1. FeGdBr (space group P3̄m1, trigonal): r2SCAN+rVV10 theoretical density 6.75 g/cm^3, energy relative to competing phases 49 meV atom⁻¹, cohesive energy per atom 4.50 eV atom⁻¹, N(E_F) 0.23 per eV per atom
2. MgCa₂Si₂O₇(101) surface (space group P4̄2₁m, tetragonal): DFT-r2SCAN surface energy σ 1.01 J m⁻²
3. half-Heusler SnPtHf: DFT-r2SCAN theoretical smallest direct gap 2.18 eV
4. wurtzite-derived Zn₂PN₃: DFT-r2SCAN total magnetic moment per atom 0.00 Bohr magnetons per atom
5. TiPt₂MgO₄(111) surface (space group C2/m, monoclinic): DFT-r2SCAN electron work function 4.68 eV
6. PtBaP (space group P2₁3, cubic): DFT-r2SCAN theoretical density 8.52 g/cm^3, energy relative to competing phases -141 meV atom⁻¹, cohesive energy per atom 4.95 eV atom⁻¹, N(E_F) 0.32 per eV per atom
7. CoDySi₃ (space group I4mm, tetragonal): DFT-r2SCAN theoretical density 6.60 g/cm^3, energy relative to competing phases -4 meV atom⁻¹, N(E_F) 0.29 per eV per atom
8. Ir₂Rh₄AsP₂(001) surface (space group I4mm, tetragonal): RPBE ΔE_N (RPBE) 0.18 eV, ΔE_O (RPBE) 1.18 eV, RPBE adsorption energy of N relative to that of O -1.00 eV
9. CdI (space group C2/m): r2SCAN+D4 E_form -0.49 eV atom⁻¹
10. L1_2 phase of Pd₃Au with Au richness equal to 1: PBE (five facets) average WF 5.22 eV, spread of the work function Φ 10 meV, average surface stress 0.417 N/m
11. Ca3SbN (space group Pm-3m), (211) surface: r2SCAN+rVV10 surface energy σ 1.21 J m⁻²
12. ZrScTe₆ (space group Pm, monoclinic): DFT-PBE theoretical density 5.96 g/cm^3, energy relative to competing phases 63 meV atom⁻¹, cohesive energy per atom 3.80 eV atom⁻¹, N(E_F) 0.34 per eV per atom
13. PdK₂O₂ (space group Immm, orthorhombic): DFT-r2SCAN total magnetic moment per atom 0.00 Bohr magnetons per atom
14. Ba2FeCrO8 (space group P21/m): DFT-r2SCAN theoretical density 4.62 g/cm^3, energy relative to competing phases -6 meV atom⁻¹, cohesive energy per atom 5.16 eV atom⁻¹
15. WSe2, doped with 10^20.6 cm⁻³ Nb, grown at 1100 °C with anion share 0.65: HSE06 defect energies with mass action (remark: in holes, at the solubility limit) log10 of the doping limit in cm⁻³ 21.03
16. SnS (space group P2₁3, cubic): DFT-r2SCAN E_form -0.45 eV atom⁻¹ [experimental value: SnS (Pnma): formation enthalpy -100 kJ/mol (298 K)]
17. MgNaSb (space group P4/nmm, tetragonal), interstitial H (Hᵢ): the study of a defect (r2SCAN+rVV10, against HSE06's band edges) E_f(defect) at E_F = (E_V + E_C)/2 for the most favorable chemical potentials 1.64 eV
18. L12 Ga₃Lu(100) surface: DFT-PBE surface energy σ 1.00 J m⁻²
19. LuNa₃Br₆ (space group C2, monoclinic): r2SCAN with spin-orbit coupling, ΔSCF scaled to measurement Bi³⁺ A-band absorption energy 3.30 eV
20. MoTe2, doped with 10^20.7 cm⁻³ Nb, grown at 425 °C with anion share 0.3 and 10^0 bar of hydrogen, annealed at 425 °C: HSE06 defect energies in mass action base-10 logarithm of the hole concentration per cm³ 20.70, thermodynamic supersaturation -0.136 eV
21. AlNaF₄ (space group Cmcm, orthorhombic): r2SCAN+rVV10 self-trapped hole (STH) binding energy 1.94 eV, separation between the STH level and the top of the valence band 4.89 eV
22. BaAlSi (space group P63/mmc), (10-11) surface: r2SCAN+rVV10 surface energy σ 0.96 J m⁻²
23. ThPbI₆ (space group P2₁/m, monoclinic): r2SCAN+rVV10 theoretical density 6.46 g/cm^3, energy relative to competing phases -9 meV atom⁻¹, cohesive energy per atom 3.43 eV atom⁻¹
24. BaCCl (space group C2/m, monoclinic): DFT-r2SCAN total magnetic moment per atom 0.00 Bohr magnetons per atom